Simulation summary

* wurtzite AlN (space group P63mc), silicon–sulfur defect pair (Si_{Al}–S_{N}), charge 0, atom: S with 3 Al at 2.20 to 2.24 Å and 1 Si at 2.50 Å, part of the defect: HSE06 ΔSCF on r2SCAN geometries (remark: such values missed their lab check, which had only other elements) S 2p BE shift referenced to the sulfur-on-nitrogen defect with charge +1 -0.94 eV
* zinc-blende ZnS, aluminum–aluminum defect pair (Al_{Zn}–Al_{Zn}), charge 0, atom: S with 2 Zn at 2.32 Å and 2 Al at 2.38 to 2.39 Å, 2.4 Å from the defect: HSE06 ΔSCF on r2SCAN geometries (remark: such values missed their lab check, which had only other elements) S 2p core-level shift relative to the perfect crystal -0.30 eV